DFT results

When NiIn2Se4 [P1] is calculated with r2SCAN+rVV10, the mean atomic spin moment of nickel including its induced spin density is 2 μB.
When K2Fe(CO3)2 [C2/m] is calculated with r2SCAN+U, the mean atomic spin moment of iron including its induced spin density is 4 μB.
We ran r2SCAN meta-GGA on La2Co2SnC [Immm] (remark: With all its spins parallel, the crystal lies 21 meV per spin above this order in r2SCAN, which is far less than in the model. So its spins don't follow the model, and none of these values can be relied on) and found that its mean atomic spin moment of cobalt including its induced spin density is 0.73 μB.
We ran r2SCAN meta-GGA on Na4Sc3RuO8 [R-3m] and found that its mean atomic spin moment of ruthenium including its induced spin density is 1 μB.
We ran r2SCAN+U on BaCoNbO5 [C2/c] and found that its mean atomic spin moment of cobalt including its induced spin density is 4 μB.
We ran r2SCAN meta-GGA on HgCrIO6 [P312] and found that its mean atomic spin moment of chromium including its induced spin density is 3 μB.
When Na2FeReO6 [R-3] is calculated with r2SCAN meta-GGA, the mean atomic spin moment of iron including its induced spin density is 4.91 μB.
When Cs2V3MoF12 [R-3m] is calculated with r2SCAN meta-GGA, the mean atomic spin moment of vanadium including its induced spin density is 2.66 μB and the mean atomic spin moment of molybdenum including its induced spin density is 3 μB.
We ran r2SCAN meta-GGA on KGd2CuMo4O16 [C2/c] and found that its mean atomic spin moment of gadolinium including its induced spin density is 7 μB.
When Ba3CoMn2O9 [C2/m] is calculated with r2SCAN meta-GGA, the mean atomic spin moment of cobalt including its induced spin density is 0.87 μB and the mean atomic spin moment of manganese including its induced spin density is 2.82 μB.
We ran r2SCAN+U on RaNi3V2O8(OH)2 [R-3m] (remark: Some of its fitted couplings may be false, so none of these values can be relied on) and found that its mean atomic spin moment of nickel including its induced spin density is 2 μB.
We ran r2SCAN+U on EuNi6S8 [R-3] and found that its mean atomic spin moment of europium including its induced spin density is 5.02 μB.